Calculated properties

| Formula | Space group | Case | Theory | Remark | Change in rigid work of separation per Cu atom relative to the pure crystal [eV] | Critical stress σc for rigid cleavage, estimated at the r²SCAN peak-stress opening [GPa] | Relative change in peak traction compared with the pure crystal, estimated at the r2SCAN peak opening [%] |
|---|---|---|---|---|---|---|---|
| cobalt disilicide (CoSi2) | No. 225 | (111) cleavage through a layer of substitutional Cu on Co sites, fluorite-type structure, 2.05 Cu per nm² or 1 per 4 primitive cells of the plane, neutral cell, cut between atomic planes 1.53 Å apart, with Si outermost on both sides | RPBE on rescaled r2SCAN geometries | not checked against measurements | -0.45 | 24.6 | -2.1 |